DFT results

Compound & Space group & Functional & Formation energy [eV/atom] \\
\hline
Ca2ZnSi2O7 & P-421m & r2SCAN+D3 & -3.03 \\